First-principles data

* gas-phase reaction SnCl2(NH2)2 → SnCl(NH2)2 + Cl: PBE0-D3(BJ) initial-state Sn-Cl bond length for the ligand that is lost 2.324 angstrom, Wiberg-Mayer bond order to the leaving group (total) 0.79, relaxed force constant of the bond that breaks 219 N/m, Bader charge of the leaving ligand in the reactant -0.59 e, electronic dissociation energy to unrelaxed fragments 383 kJ mol⁻¹
* gas-phase reaction SnCl3Br → SnCl2Br + Cl: PBE0-D3(BJ) initial-state Sn-Cl bond length for the ligand that is lost 2.294 angstrom, Wiberg-Mayer bond order to the leaving group (total) 0.84, relaxed force constant of the bond that breaks 246 N/m, Bader charge of the leaving ligand in the reactant -0.52 e, electronic dissociation energy to unrelaxed fragments 348 kJ mol⁻¹
* gas-phase reaction SnCl3(OH) → SnCl2(OH) + Cl: PBE0-D3(BJ) initial-state Sn-Cl bond length for the ligand that is lost 2.300 angstrom, Wiberg-Mayer bond order to the leaving group (total) 0.83, relaxed force constant of the bond that breaks 242 N/m, Bader charge of the leaving ligand in the reactant -0.54 e, electronic dissociation energy to unrelaxed fragments 361 kJ mol⁻¹
* the gas-phase reaction SnCl(OiPr)3 → Sn(OiPr)3 + Cl: PBE0-D3(BJ) initial-state Sn-Cl bond length for the ligand that is lost 2.326 angstrom, Wiberg-Mayer bond order to the leaving group (total) 0.78, relaxed force constant of the bond that breaks 212 N/m, Bader charge of the leaving ligand in the reactant -0.59 e, electronic dissociation energy to unrelaxed fragments 387 kJ mol⁻¹
* gas-phase reaction SnCl(NMe2)3 → Sn(NMe2)3 + Cl: PBE0-D3(BJ) initial-state Sn-Cl bond length for the ligand that is lost 2.371 angstrom, Wiberg-Mayer bond order to the leaving group (total) 0.71, relaxed force constant of the bond that breaks 177 N/m, Bader charge of the leaving ligand in the reactant -0.63 e, electronic dissociation energy to unrelaxed fragments 394 kJ mol⁻¹
* the gas-phase reaction SnCpCl3 → SnCpCl2 + Cl: PBE0-D3(BJ) initial-state Sn-Cl bond length for the ligand that is lost 2.317 angstrom, Wiberg-Mayer bond order to the leaving group (total) 0.82, relaxed force constant of the bond that breaks 224 N/m, Bader charge of the leaving ligand in the reactant -0.56 e, electronic dissociation energy to unrelaxed fragments 366 kJ mol⁻¹